{"formula": "In₄AsP₃", "sg": "P4̄3m, no. 215", "xc": "revTPSS", "remark": "doubtful: it includes the strain energy of another functional's geometry", "enthalpy of mixing ΔH_mix from the F4̄3m end members InP and InAs [meV/atom]": 4.045}